Si(100)-(2×1) saturated with coadsorbed NH2 and H (one of each per dimer, NH2 in a same-side arrangement along the row), etch step (*Si)2(*SiH)Si(NH2) + HF(g) → (*Si)2SiF(NH2) + *SiH2 (HF breaking the Si-Si dimer bond), simulation box with 1.18 nm² in-plane area by HSE06-D3(BJ)//r2SCAN+rVV10 (remark: its k-points omit Γ, so the gap may be too wide) → calculated gap of the thin slab with its surface states (before the step) 1.96 eV, highest occupied level of the slab (before the step, relative to vacuum) -4.82 eV, lowest unoccupied level of the slab (before the step, relative to vacuum) -2.86 eV, calculated gap of the thin slab with its surface states (at the transition state) 2.05 eV, calculated gap of the thin slab with its surface states (with the products adsorbed) 2.05 eV
α-quartz SiO2(0001) with 9.7 geminal silanols per nm², etch step (*O)2SiF2 + Cl2(g) → (*O)SiClF2 + *OCl (Cl2 breaking the Si-O back bond), 1.44 nm² cell by HSE06-D3(BJ)//r2SCAN+rVV10 → calculated gap of the thin slab with its surface states (before the step) 7.41 eV, highest occupied level of the slab (before the step, relative to vacuum) -9.11 eV, lowest unoccupied level of the slab (before the step, relative to vacuum) -1.70 eV, calculated gap of the thin slab with its surface states (at the transition state) 5.04 eV